Relaxed structures from a DFT study of Be on B's site at the perfect screw dislocation in BN (F-43m)

They can include metastable forms and reference structures, such as a clean host or a free molecule. Learned potentials proposed many of the starting structures, and made any amorphous part.

The defect in the dipole's cell (B287BeN288, charge -1), relaxed in r2SCAN:
576
Lattice="13.5706 -12.5353 1.2763 13.1723 12.5353 -1.2763 0 0 10.2107" pbc="T T T"
N 7.883 5.996 -0.604
B 9.375 6.503 -0.477
N 9.377 8.049 -0.454
N 10.877 3.888 -0.352
N 16.783 6.029 -0.356
B 18.267 6.554 -0.432
N 15.314 3.93 -0.271
B 12.353 4.421 -0.309
B 16.787 4.468 -0.325
N 12.347 5.983 -0.334
B 13.821 6.52 -0.309
N 13.816 8.082 -0.285
B 10.855 8.579 -0.339
B 15.285 8.621 -0.279
N 10.853 10.129 -0.253
N 13.869 1.824 -0.153
B 15.325 2.366 -0.187
N 15.268 10.187 -0.201
B 12.306 10.677 -0.171
N 12.472 -0.288 0.033
N 16.858 -0.239 0.029
B 9.505 0.197 0.011
B 25.088 0.223 0.009
B 2.741 0.284 0.021
B 13.912 0.255 -0.014
B 16.917 -1.809 0.195
N 8.151 -0.381 0.246
B 7.047 0.39 0.243
N 2.709 1.851 0.165
B 4.158 2.399 0.249
N 11.046 -2.396 0.253
N 4.159 3.954 0.339
B 22.048 2.313 0.444
N 9.574 -4.476 0.455
B 19.946 -3.897 0.511
N 19.941 -2.339 0.464
B 8.084 -1.856 0.481
N 7.129 1.868 0.505
N 22.014 3.895 0.508
B 5.636 4.478 0.457
B 7.13 6.538 0.604
B 6.576 -3.897 0.765
N 6.572 -2.332 0.814
B 21.456 -1.856 0.794
N 20.494 1.86 0.778
B 8.648 2.335 0.793
N 8.639 3.896 0.764
B 19.016 4.472 0.815
N 10.122 5.972 0.846
N 19.012 6.03 0.798
N 5.088 -4.417 0.865
N 17.528 3.952 0.94
B 10.128 4.414 0.866
B 11.602 6.501 0.921
B 16.041 6.543 0.942
N 11.6 8.057 0.948
N 21.523 -0.388 1.032
B 20.419 0.39 1.033
B 17.525 2.394 1.029
N 13.1 3.906 1
B 14.571 4.444 0.995
N 14.565 6.007 0.967
N 16.034 8.107 0.965
B 13.069 8.597 1.003
B 3.553 -1.808 1.081
N 11.658 1.8 1.081
N 16.07 1.85 1.114
B 13.117 2.34 1.082
N 13.059 10.158 1.081
B 14.512 10.703 1.118
N 25.853 -0.295 1.242
N 10.288 -0.316 1.344
N 14.665 -0.263 1.303
N 3.5 -0.235 1.25
N 19.065 -0.211 1.303
B 11.715 0.226 1.267
B 22.88 0.193 1.263
B 0.547 0.253 1.29
B 4.922 0.324 1.33
B 16.107 0.283 1.257
B 14.704 -1.831 1.434
N 11.874 -10.74 1.475
B 13.318 -10.199 1.472
B 13.263 -3.937 1.55
N 13.249 -2.372 1.471
B 10.297 -1.877 1.527
N 4.907 1.881 1.523
N 13.302 -8.63 1.553
B 14.766 -8.091 1.558
N 14.763 -6.527 1.586
B 11.797 -6.035 1.631
B 16.235 -5.991 1.61
N 11.795 -4.472 1.605
N 16.229 -4.428 1.588
B 17.706 -3.896 1.629
N 17.685 -2.328 1.55
B 19.157 -1.793 1.58
N 22.799 1.778 1.603
B 10.324 -8.127 1.683
N 10.32 -6.559 1.708
N 8.836 -2.414 1.703
B 6.365 2.413 1.707
N 19.211 -6.507 1.757
B 8.828 -3.947 1.774
N 6.387 3.948 1.782
B 7.333 -5.998 1.946
N 20.702 -4.445 1.873
B 21.264 4.432 1.866
N 7.884 5.995 1.949
N 7.329 -4.437 1.959
N 19.761 3.944 2.048
B 7.883 4.442 1.952
B 22.202 -3.949 2.055
N 22.211 -2.422 2.127
B 19.745 2.405 2.117
B 9.376 6.503 2.076
B 18.268 6.552 2.119
N 9.377 8.049 2.099
B 4.339 -3.898 2.199
B 5.788 -1.794 2.247
N 9.426 1.781 2.229
N 10.877 3.888 2.201
B 12.353 4.421 2.244
B 16.789 4.467 2.226
N 12.347 5.983 2.219
N 16.784 6.028 2.197
B 13.821 6.52 2.244
B 10.855 8.579 2.213
N 4.319 -2.326 2.279
B 23.674 -1.88 2.301
N 18.274 1.876 2.309
B 10.894 2.319 2.282
N 15.315 3.931 2.282
N 13.815 8.082 2.268
B 15.285 8.621 2.274
N 10.854 10.13 2.297
N 13.87 1.824 2.4
B 15.327 2.366 2.366
N 15.268 10.187 2.352
B 12.307 10.677 2.38
N 1.305 -0.265 2.525
N 23.668 -0.325 2.481
N 5.697 -0.203 2.531
B 13.913 0.255 2.539
B 18.294 0.322 2.501
N 12.472 -0.289 2.586
N 16.865 -0.237 2.58
B 9.505 0.197 2.564
B 25.093 0.221 2.558
B 2.743 0.284 2.573
N 14.081 -10.714 2.705
B 15.529 -10.169 2.741
B 12.5 -1.856 2.724
B 16.921 -1.807 2.748
N 2.712 1.851 2.717
B 11.097 -10.224 2.82
N 15.517 -8.604 2.824
N 14.01 -4.45 2.837
B 15.479 -3.913 2.831
N 11.046 -2.398 2.806
N 15.461 -2.347 2.753
N 8.151 -0.382 2.799
B 7.048 0.39 2.795
B 4.159 2.399 2.802
N 11.08 -8.649 2.904
B 12.55 -8.117 2.861
B 16.983 -8.064 2.879
N 12.545 -6.55 2.887
N 16.982 -6.506 2.909
B 14.016 -6.015 2.862
B 11.049 -3.956 2.892
N 4.16 3.954 2.892
B 9.574 -6.036 3.029
B 18.462 -5.979 2.985
N 9.574 -4.482 3.007
N 18.458 -4.42 2.965
N 19.944 -2.338 3.017
B 8.084 -1.857 3.034
B 22.034 2.325 3.016
B 5.636 4.478 3.01
B 19.947 -3.898 3.064
N 7.129 1.867 3.058
N 22.015 3.892 3.061
N 8.084 -6.54 3.156
B 7.13 6.538 3.156
B 6.577 -3.899 3.316
B 21.459 -1.858 3.348
N 20.503 1.862 3.328
B 8.648 2.334 3.345
N 8.639 3.896 3.317
N 19.014 6.026 3.349
N 5.089 -4.419 3.417
N 6.572 -2.333 3.366
B 10.128 4.414 3.419
B 19.016 4.471 3.372
N 10.122 5.972 3.399
N 17.532 3.951 3.492
B 14.571 4.444 3.547
N 14.565 6.007 3.52
B 11.602 6.502 3.474
B 16.041 6.543 3.495
N 11.599 8.059 3.501
N 16.034 8.107 3.517
B 3.553 -1.808 3.634
N 21.527 -0.388 3.579
B 20.425 0.388 3.589
N 11.658 1.8 3.633
B 13.116 2.34 3.634
B 17.534 2.395 3.582
N 13.1 3.906 3.553
B 13.069 8.598 3.556
N 13.057 10.159 3.634
N 16.076 1.85 3.665
B 14.511 10.704 3.671
N 25.856 -0.295 3.791
N 3.499 -0.235 3.803
B 11.715 0.226 3.82
B 22.885 0.194 3.811
B 0.549 0.253 3.84
B 16.111 0.284 3.809
N 10.288 -0.317 3.896
N 14.668 -0.262 3.855
N 19.07 -0.208 3.856
B 4.922 0.324 3.883
N 11.87 -10.741 4.018
B 13.322 -10.199 4.021
N 13.25 -2.372 4.023
B 14.706 -1.83 3.986
N 13.304 -8.63 4.104
B 14.768 -8.091 4.111
N 14.763 -6.527 4.139
N 16.23 -4.427 4.141
B 13.263 -3.937 4.103
N 17.687 -2.327 4.103
B 10.297 -1.878 4.079
B 19.16 -1.793 4.136
N 22.811 1.772 4.126
N 4.907 1.881 4.076
B 10.329 -8.128 4.238
B 11.798 -6.036 4.185
B 16.235 -5.99 4.163
N 11.795 -4.473 4.157
B 17.707 -3.896 4.182
N 10.321 -6.562 4.26
N 19.211 -6.507 4.31
B 8.829 -3.951 4.326
N 8.836 -2.416 4.255
B 6.365 2.413 4.26
N 6.387 3.948 4.335
N 20.702 -4.445 4.426
B 21.263 4.433 4.433
B 7.334 -6.004 4.5
N 7.331 -4.443 4.509
B 7.883 4.442 4.505
N 7.884 5.996 4.502
B 22.202 -3.949 4.608
N 19.762 3.943 4.605
B 9.375 6.504 4.629
N 22.211 -2.422 4.678
B 19.747 2.407 4.686
N 16.784 6.028 4.749
B 18.267 6.552 4.673
N 9.377 8.05 4.652
B 4.338 -3.898 4.751
N 4.319 -2.326 4.831
B 5.787 -1.793 4.799
N 9.426 1.781 4.781
B 10.893 2.319 4.834
N 10.877 3.888 4.754
N 15.315 3.931 4.834
B 12.353 4.422 4.796
B 16.788 4.468 4.78
N 12.346 5.984 4.772
B 13.821 6.521 4.796
N 13.815 8.083 4.821
B 10.854 8.581 4.767
B 15.285 8.621 4.827
B 23.676 -1.879 4.851
N 18.278 1.877 4.863
B 15.327 2.366 4.917
N 10.852 10.132 4.851
N 15.267 10.187 4.904
B 12.304 10.679 4.934
N 23.673 -0.332 5.023
N 13.87 1.824 4.951
N 1.304 -0.264 5.078
N 12.472 -0.289 5.137
N 5.697 -0.203 5.084
N 16.867 -0.236 5.133
B 9.505 0.196 5.116
B 25.096 0.222 5.107
B 2.741 0.284 5.126
B 13.913 0.255 5.09
B 18.298 0.323 5.056
N 14.084 -10.714 5.253
B 15.53 -10.169 5.292
N 15.461 -2.347 5.306
B 12.5 -1.856 5.276
B 16.922 -1.807 5.301
B 7.047 0.39 5.348
N 2.71 1.851 5.27
B 11.102 -10.225 5.368
N 15.518 -8.604 5.377
B 12.551 -8.118 5.414
B 16.983 -8.064 5.432
N 12.545 -6.551 5.439
B 14.016 -6.015 5.415
N 14.01 -4.45 5.39
B 11.049 -3.956 5.445
B 15.48 -3.913 5.384
N 11.046 -2.398 5.358
N 8.151 -0.382 5.351
B 4.157 2.399 5.355
N 4.159 3.954 5.445
N 11.082 -8.65 5.454
N 16.982 -6.506 5.462
B 18.462 -5.978 5.538
N 18.458 -4.419 5.518
B 9.574 -6.036 5.584
N 9.574 -4.483 5.559
B 19.947 -3.897 5.617
N 19.943 -2.337 5.568
B 8.083 -1.857 5.585
N 7.129 1.867 5.611
B 22.046 2.32 5.582
N 22.02 3.891 5.619
B 5.636 4.478 5.562
N 8.085 -6.54 5.709
B 7.13 6.539 5.709
B 6.576 -3.898 5.868
N 6.572 -2.333 5.917
B 21.46 -1.855 5.901
N 20.509 1.862 5.892
B 8.648 2.334 5.898
N 8.639 3.896 5.87
B 19.014 4.472 5.931
N 19.012 6.029 5.902
N 5.089 -4.419 5.969
N 17.528 3.952 6.044
B 10.128 4.414 5.972
N 10.121 5.973 5.951
B 11.602 6.502 6.027
B 16.041 6.543 6.048
N 21.531 -0.388 6.127
B 17.525 2.395 6.135
N 13.1 3.906 6.105
B 14.571 4.444 6.1
N 14.565 6.007 6.072
N 11.599 8.059 6.054
N 16.034 8.107 6.07
B 13.068 8.599 6.108
B 3.552 -1.808 6.186
B 20.429 0.389 6.152
N 11.658 1.8 6.186
N 16.069 1.85 6.214
B 13.117 2.34 6.186
N 13.057 10.16 6.187
B 14.51 10.705 6.224
N 25.852 -0.294 6.345
N 10.288 -0.316 6.449
N 14.666 -0.262 6.407
N 3.499 -0.235 6.356
N 19.069 -0.207 6.411
B 11.715 0.226 6.372
B 22.897 0.201 6.353
B 0.544 0.254 6.395
B 4.921 0.324 6.436
B 16.108 0.283 6.36
B 14.705 -1.83 6.538
N 11.883 -10.743 6.559
B 13.324 -10.2 6.569
N 13.249 -2.372 6.575
B 10.297 -1.877 6.632
N 22.862 1.731 6.623
N 4.906 1.881 6.629
N 13.303 -8.63 6.657
B 14.767 -8.091 6.664
N 14.763 -6.527 6.691
B 11.797 -6.036 6.739
B 16.235 -5.99 6.716
N 11.795 -4.473 6.71
N 16.229 -4.427 6.693
B 13.263 -3.937 6.655
B 17.706 -3.896 6.735
N 17.686 -2.327 6.655
B 19.16 -1.792 6.689
B 10.327 -8.129 6.797
N 10.321 -6.561 6.813
N 8.836 -2.415 6.806
B 6.364 2.413 6.812
N 19.211 -6.507 6.862
B 8.828 -3.948 6.878
N 6.387 3.948 6.888
N 20.701 -4.444 6.978
B 21.26 4.454 7.004
B 7.33 -5.995 7.053
N 7.329 -4.437 7.059
B 7.883 4.442 7.058
N 7.883 5.996 7.054
B 22.201 -3.946 7.162
N 22.208 -2.418 7.233
N 19.754 3.948 7.162
B 9.375 6.504 7.181
B 18.267 6.554 7.226
N 9.376 8.05 7.204
B 4.338 -3.898 7.304
N 9.426 1.781 7.334
B 19.73 2.405 7.262
N 10.877 3.888 7.306
B 12.353 4.422 7.349
B 16.787 4.468 7.333
N 12.346 5.984 7.324
N 16.783 6.029 7.302
B 13.821 6.521 7.349
B 10.854 8.581 7.319
N 4.319 -2.326 7.384
B 23.671 -1.871 7.41
B 5.787 -1.793 7.352
N 18.253 1.877 7.408
B 10.894 2.319 7.387
N 15.314 3.93 7.386
N 13.815 8.083 7.373
B 15.285 8.621 7.379
N 10.852 10.132 7.405
N 13.869 1.824 7.504
B 15.325 2.366 7.469
N 15.267 10.187 7.457
B 12.304 10.679 7.487
N 1.302 -0.264 7.631
N 23.664 -0.325 7.588
N 5.697 -0.203 7.636
B 13.912 0.255 7.643
B 18.287 0.322 7.607
N 12.472 -0.288 7.69
N 16.86 -0.238 7.684
B 9.505 0.197 7.669
B 25.084 0.225 7.667
B 2.74 0.284 7.679
N 14.078 -10.714 7.809
B 15.526 -10.169 7.846
B 12.5 -1.855 7.828
N 2.708 1.851 7.823
B 11.098 -10.236 7.911
N 15.516 -8.605 7.93
N 14.01 -4.451 7.942
B 15.478 -3.914 7.936
N 11.046 -2.396 7.911
N 15.459 -2.348 7.858
B 16.918 -1.808 7.852
N 8.151 -0.382 7.904
B 7.047 0.39 7.9
B 4.157 2.399 7.907
N 11.076 -8.652 8.009
B 12.543 -8.12 7.969
B 16.982 -8.065 7.985
N 12.544 -6.55 7.992
N 16.981 -6.507 8.015
B 14.014 -6.016 7.968
B 11.05 -3.953 7.998
N 4.159 3.954 7.997
B 9.573 -6.029 8.138
B 18.461 -5.979 8.09
N 9.574 -4.477 8.111
N 18.457 -4.42 8.07
N 19.939 -2.336 8.12
B 8.084 -1.856 8.138
Be 22.01 2.317 8.087
B 5.636 4.478 8.115
B 19.946 -3.896 8.169
N 7.129 1.867 8.164
N 22.005 3.982 8.186
N 8.077 -6.519 8.256
B 7.13 6.539 8.261
B 6.576 -3.897 8.422
N 8.639 3.896 8.422
N 5.088 -4.418 8.522
N 6.572 -2.332 8.471
B 21.454 -1.846 8.452
N 20.404 1.849 8.484
B 8.648 2.335 8.45
B 10.128 4.414 8.524
B 19.012 4.474 8.483
N 10.121 5.972 8.504
N 19.011 6.032 8.456
N 17.525 3.952 8.598
N 14.565 6.007 8.625
B 11.602 6.502 8.579
B 16.041 6.543 8.601
N 11.6 8.058 8.607
N 16.034 8.108 8.622
B 3.552 -1.807 8.739
N 21.511 -0.376 8.687
B 20.395 0.394 8.707
N 11.658 1.8 8.739
B 13.116 2.34 8.739
B 17.522 2.394 8.688
N 13.1 3.906 8.658
B 14.571 4.444 8.653
B 13.069 8.598 8.661
N 13.057 10.159 8.74
N 16.068 1.85 8.769
B 14.511 10.704 8.777
N 25.85 -0.294 8.901
N 3.499 -0.234 8.909
B 11.715 0.226 8.925
B 22.867 0.223 8.941
B 0.543 0.254 8.948
B 16.106 0.283 8.914
N 10.288 -0.316 9.002
N 14.665 -0.263 8.96
N 19.048 -0.224 8.968
B 4.921 0.325 8.989
N 11.864 -10.745 9.125
B 13.31 -10.2 9.129
N 13.25 -2.371 9.128
B 14.704 -1.83 9.091
N 13.299 -8.631 9.211
B 14.764 -8.093 9.217
N 14.762 -6.528 9.244
N 16.227 -4.429 9.246
B 13.263 -3.936 9.208
N 17.681 -2.333 9.208
B 10.297 -1.876 9.184
B 19.149 -1.793 9.237
N 4.906 1.881 9.181
B 24.243 2.306 9.217
B 11.796 -6.03 9.291
B 16.233 -5.991 9.268
N 11.797 -4.468 9.262
B 17.703 -3.898 9.287
N 22.823 1.758 9.314
B 10.303 -8.116 9.355
N 10.328 -6.545 9.366
N 19.21 -6.507 9.415
B 8.828 -3.946 9.432
N 8.836 -2.413 9.36
B 6.364 2.413 9.365
N 6.387 3.948 9.44
N 20.701 -4.444 9.53
B 21.271 4.444 9.515
B 7.331 -5.994 9.609
N 7.329 -4.435 9.615
B 7.883 4.442 9.61
B 22.2 -3.946 9.713
N 19.753 3.949 9.711
N 22.209 -2.418 9.784
B 19.725 2.399 9.773
B 4.338 -3.897 9.857
N 4.319 -2.325 9.936
B 5.787 -1.793 9.905
N 9.426 1.781 9.887
B 10.894 2.319 9.94
B 23.673 -1.878 9.961
N 18.254 1.874 9.976
N 23.667 -0.335 10.146
N 1.303 -0.264 10.184
N 5.697 -0.203 10.188
B 18.283 0.32 10.16
N 14.076 -10.714 10.363
B 15.526 -10.169 10.398
N 15.458 -2.349 10.412
B 12.5 -1.855 10.381
N 15.516 -8.605 10.482
B 12.542 -8.119 10.52
B 16.982 -8.065 10.537
N 12.544 -6.549 10.545
B 14.014 -6.016 10.52
N 14.01 -4.451 10.495
B 15.478 -3.914 10.489
N 11.074 -8.646 10.566
N 16.981 -6.507 10.567
B 18.461 -5.979 10.643
N 18.457 -4.421 10.623
B 11.05 -3.953 10.55
B 9.572 -6.028 10.689
N 8.078 -6.522 10.824
